When Al on Hf's site next to interstitial H in monoclinic HfO2 (space group P21/c) (net spin 1 μB at charge -1 and 0 μB at charge -2, in a metastable form at charge -1) is calculated with HSE06 (remark: one charge is never the lowest (negative U); it has rearranged away from the named sites; the host also self-traps holes; such energies were too low in their lab check), the vertical emission energy if radiative (hole capture at charge -2) is 1.12 eV and the vertical photoionization energy (hole release from charge -1) is 4.71 eV.